Calculated properties

MACE-MPA-0+D3(BJ) (machine-learned potential) run on Rb₃ReO₄ in Imm2, -1.2% uniaxial deformation along [001] (remark: doubtful: it relaxed to a cell whose proportions differ from the given one's by over 8%) finished: E_strain = 0.342 meV/atom, σ (uniaxial, tension positive) = -0.422 GPa
PET-OMat-S (machine-learned potential) run on PtPd₂Cu₉ in P4/mmm, ε = -3% along [100], all other strain components zero finished: E_strain = 7.599 meV/atom, σ (uniaxial, tension positive) = -6.370 GPa
MS0 run on Au5Al in P4/mmm, -0.8% biaxial strain in the (001) plane (remark: doubtful) finished: E_strain = 1.134 meV/atom
MACE-MPA-0 (machine-learned potential) run on Ti₂P₂O₉ in P2₁/c, ε = +1.6% along [010], all other strain components zero finished: E_strain = 1.238 meV/atom, σ (uniaxial, tension positive) = 1.538 GPa
GGA-PBEsol run on Pb₄SnSTe₄ in I4/mmm, -2.4% uniaxial deformation along [001] finished: E_strain = 8.109 meV/atom, σ (uniaxial, tension positive) = -3.571 GPa
rev-vdW-DF2 run on LaFCl₂ in P6₃/mmc, +1.6% biaxial (0001) strain at constant perpendicular cell length finished: E_strain = 5.882 meV/atom, average of the two in-plane principal stresses (tension taken as positive) = 2.386 GPa
SOGGA run on hexagonal WO3 in P6/mmm, +2.25% shear strain between [1-100] and [0001] finished: E_strain = 1.430 meV/atom, shear stress component = 1.342 GPa
GGA-PBEsol run on scheelite-type barium tungstate in I4₁/a, -2.25% biaxial (001) strain at constant perpendicular cell length finished: E_strain = 10.50 meV/atom, average of the two in-plane principal stresses (tension taken as positive) = -4.154 GPa
rev-vdW-DF2 run on Sc4Se3Te3 in R-3m, -0.75% biaxial strain in the (0001) plane finished: E_strain = 1.020 meV/atom, average of the two in-plane principal stresses (tension taken as positive) = -0.763 GPa
EAM (force field) run on CoAu5 in P4/mmm, -0.75% biaxial strain in the (001) plane finished: E_strain = 0.523 meV/atom, average of the two in-plane principal stresses (tension taken as positive) = -0.721 GPa
DFT-LDA run on Sn3GeSe4 in R3m, +0.5% uniaxial strain along [0001] finished: E_strain = 0.064 meV/atom, σ (uniaxial, tension positive) = 0.161 GPa
PET-OMat-S (machine-learned potential) run on InGaP₂ in P3m1, under biaxial strain of +1.5% in the (0001) plane finished: E_strain = 4.678 meV/atom, average of the two in-plane principal stresses (tension taken as positive) = 2.072 GPa
MACE-MPA-0 (machine-learned potential) run on silica in Cc, under biaxial strain of -0.75% in the (001) plane finished: E_strain = 0.349 meV/atom, average of the two in-plane principal stresses (tension taken as positive) = -0.480 GPa
PET-OMat-S (machine-learned potential) run on TiPdNiAl in P6̄m2, +2% biaxial (101̄0) strain at constant perpendicular cell length finished: E_strain = 11.67 meV/atom, average of the two in-plane principal stresses (tension taken as positive) = 6.081 GPa
PET-MAD-S 1.6 (machine-learned potential) run on Cu₃Sn in P6₃/mmc, under biaxial strain of -1.2% in the (112̄0) plane finished: E_strain = 1.792 meV/atom, average of the two in-plane principal stresses (tension taken as positive) = -1.748 GPa
MACE-MPA-0 (machine-learned potential) run on iron monoboride in P6̄m2, +1.5% uniaxial deformation along [11̄00] finished: E_strain = 1.448 meV/atom, σ (uniaxial, tension positive) = 3.569 GPa
r²SCAN+D3(BJ) run on PdHF₆ in C2/m, under biaxial strain of +1.5% in the (001) plane finished: E_strain = -0.340 meV/atom, average of the two in-plane principal stresses (tension taken as positive) = 0.569 GPa
SevenNet-0 (machine-learned potential) run on Nb₃MoCu₂Al₆ in P3m1, [112̄0]–[0001] shear strain: +4.5% finished: E_strain = 3.839 meV/atom, shear stress component = 1.821 GPa
PET-OMAD-S (machine-learned potential) run on perovskite Ti₃AlN, under biaxial strain of -1.5% in the (111) plane finished: E_strain = 4.340 meV/atom, average of the two in-plane principal stresses (tension taken as positive) = -3.494 GPa
PET-OMat-S (machine-learned potential) run on Zr₃Fe₂Cu in Cmmm, under biaxial strain of -1% in the (001) plane finished: E_strain = 2.232 meV/atom, average of the two in-plane principal stresses (tension taken as positive) = -2.141 GPa
PET-MAD-S 1.6 (machine-learned potential) run on PbTaNbV₂O₁₁ in R3m, +2% biaxial (0001) strain at constant perpendicular cell length finished: E_strain = 7.360 meV/atom, average of the two in-plane principal stresses (tension taken as positive) = 3.794 GPa
CHGNet 0.3.0 (machine-learned potential) run on Pd₂In₃ in P3̄m1, under biaxial strain of -1.2% in the (0001) plane finished: E_strain = 0.747 meV/atom, average of the two in-plane principal stresses (tension taken as positive) = -0.513 GPa
GGA-PBEsol run on wurtzite cadmium oxide, +1% uniaxial deformation along [112̄0] finished: E_strain = 0.208 meV/atom, σ (uniaxial, tension positive) = 0.414 GPa
MACE-MPA-0 (machine-learned potential) run on Ir₂Ni in P3̄m1, under biaxial strain of +0.75% in the (112̄0) plane finished: E_strain = 2.668 meV/atom, average of the two in-plane principal stresses (tension taken as positive) = 4.174 GPa
PET-OMat-S (machine-learned potential) run on MnCo2Ge in Fm-3m, -3% biaxial strain in the (001) plane finished: E_strain = 14.72 meV/atom, average of the two in-plane principal stresses (tension taken as positive) = -6.222 GPa
DFT-LDA run on CaPd₄O₈ in R3̄m, under biaxial strain of -1.5% in the (0001) plane finished: E_strain = 3.856 meV/atom, average of the two in-plane principal stresses (tension taken as positive) = -3.310 GPa
PET-MAD-S 1.6 (machine-learned potential) run on PtAu5 in P-62m, -2% uniaxial strain along [1-100] finished: E_strain = 2.274 meV/atom, σ (uniaxial, tension positive) = -2.098 GPa
r2SCAN meta-GGA run on NaLa₂TaO₆ in P2₁/c, under biaxial strain of -1% in the (001) plane finished: E_strain = 1.950 meV/atom, average of the two in-plane principal stresses (tension taken as positive) = -2.127 GPa
GGA-PBEsol run on Hg3Zn2Se5 in Cm, +1% uniaxial strain along [100] finished: E_strain = 0.513 meV/atom, σ (uniaxial, tension positive) = 0.663 GPa
PET-MAD-S 1.6 (machine-learned potential) run on Nb₂Co₃Al₃ in P4mm, +1.5% uniaxial deformation along [110] finished: E_strain = 2.619 meV/atom, σ (uniaxial, tension positive) = 3.990 GPa
r2SCAN meta-GGA run on RbKH₂I₄ in I422, ε = +3% along [100], all other strain components zero finished: E_strain = 1.807 meV/atom, σ (uniaxial, tension positive) = 0.562 GPa
N12 run on In₃GaAs₂Sb₂ in Amm2, under biaxial strain of -2% in the (010) plane finished: E_strain = 7.700 meV/atom, average of the two in-plane principal stresses (tension taken as positive) = -2.032 GPa